- Zn2Mn3O8 (R-3m, rhombohedral): DFT-PBE magnetization M 0.00 μ_B/atom
- ordered W0.5Mo0.5Ni4 (P4/m, tetragonal): DFT-r2SCAN theoretical band gap 0.00 eV